Relaxed structures from a DFT study of the reaction CH3CH2I* → CH2CH2I* + H* on Ir(111) precovered with 4.8 I per nm²

They can include metastable forms and reference structures, such as a clean host or a free molecule. Learned potentials proposed many of the starting structures, and made any amorphous part.

A slab (I5Ir96), relaxed in rev-vdW-DF2 with the first 64 atoms held:
101
Lattice="10.9144 0 0 -5.4572 9.4522 0 0 0 30" pbc="T T F"
Ir 1.364 0.788 6
Ir 4.093 0.788 6
Ir 6.822 0.788 6
Ir 9.55 0.788 6
Ir 0 3.151 6
Ir 2.729 3.151 6
Ir 5.457 3.151 6
Ir 8.186 3.151 6
Ir -1.364 5.514 6
Ir 1.364 5.514 6
Ir 4.093 5.514 6
Ir 6.822 5.514 6
Ir -2.729 7.877 6
Ir 0 7.877 6
Ir 2.729 7.877 6
Ir 5.457 7.877 6
Ir 0 0 8.228
Ir 2.729 0 8.228
Ir 5.457 0 8.228
Ir 8.186 0 8.228
Ir -1.364 2.363 8.228
Ir 1.364 2.363 8.228
Ir 4.093 2.363 8.228
Ir 6.822 2.363 8.228
Ir -2.729 4.726 8.228
Ir 0 4.726 8.228
Ir 2.729 4.726 8.228
Ir 5.457 4.726 8.228
Ir -4.093 7.089 8.228
Ir -1.364 7.089 8.228
Ir 1.364 7.089 8.228
Ir 4.093 7.089 8.228
Ir 0 1.575 10.456
Ir 2.729 1.575 10.456
Ir 5.457 1.575 10.456
Ir 8.186 1.575 10.456
Ir -1.364 3.938 10.456
Ir 1.364 3.938 10.456
Ir 4.093 3.938 10.456
Ir 6.822 3.938 10.456
Ir -2.729 6.301 10.456
Ir 0 6.301 10.456
Ir 2.729 6.301 10.456
Ir 5.457 6.301 10.456
Ir -4.093 8.665 10.456
Ir -1.364 8.665 10.456
Ir 1.364 8.665 10.456
Ir 4.093 8.665 10.456
Ir 1.364 0.788 12.684
Ir 4.093 0.788 12.684
Ir 6.822 0.788 12.684
Ir 9.55 0.788 12.684
Ir 0 3.151 12.684
Ir 2.729 3.151 12.684
Ir 5.457 3.151 12.684
Ir 8.186 3.151 12.684
Ir -1.364 5.514 12.684
Ir 1.364 5.514 12.684
Ir 4.093 5.514 12.684
Ir 6.822 5.514 12.684
Ir -2.729 7.877 12.684
Ir 0 7.877 12.684
Ir 2.729 7.877 12.684
Ir 5.457 7.877 12.684
Ir -1.36 2.354 14.909
Ir 1.358 2.353 14.896
Ir 4.102 2.368 14.916
Ir 6.829 2.361 14.884
Ir -2.732 4.732 14.92
Ir -0.003 4.742 14.904
Ir 2.734 4.722 14.884
Ir 5.471 4.725 14.897
Ir -1.371 7.08 14.917
Ir 1.379 7.084 14.907
Ir 4.102 7.094 14.909
Ir 6.822 7.082 14.945
Ir -2.716 9.426 14.922
Ir 0.004 9.449 14.902
Ir 2.733 9.448 14.926
Ir -5.451 9.45 14.888
Ir 0.019 1.603 17.116
Ir 2.738 1.582 17.063
Ir 5.436 1.573 17.098
Ir 8.202 1.573 17.097
Ir -1.328 3.938 17.065
Ir 1.354 3.912 17.062
Ir 4.069 3.892 17.088
Ir 6.841 3.925 17.076
Ir 0.018 6.248 17.096
Ir 2.714 6.293 17.078
Ir 5.482 6.296 17.081
Ir -4.065 8.663 17.112
Ir -1.385 8.686 17.1
Ir 1.405 8.663 17.079
Ir 4.098 8.664 17.099
Ir -2.727 6.278 17.184
I 4.007 5.478 19.325
I 0.108 7.886 19.294
I 0.011 0.035 19.351
I 6.816 2.298 19.351
I -2.891 6.058 19.851
